DFT results

Q: What does RPBE give for a neutral sulfur antisite on the molybdenum site in a sheet of MoS2 (S-rich, in-plane εxx = εyy = -2.4%, 36 atoms per cell) (remark: doubtful: it includes the strain energy of another functional's geometry)?
A: The formation enthalpy is 4.36 eV.

Task: estimate the r2SCAN+rVV10 result for a neutral gallium monovacancy in alpha-Ga2O3 in R-3c, No. 167 (40-atom host supercell, O-rich regime) (remark: doubtful: it includes the strain energy of another functional's geometry).
Answer: formation enthalpy 4.49 eV

Task: estimate the PBE+D3(BJ) result for a neutral native titanium interstitial in 1T-TiSe2 (supercell of 27 atoms).
Answer: DOS within ~0.4 eV of EF 0.457 states/eV per atom

Task: estimate the DFT (PBEsol) result for Al3Ba3SiGe2(10-10) surface in R32, No. 155 (film thickness 4.4 Å) (remark: doubtful).
Answer: vacuum work function 2.16 eV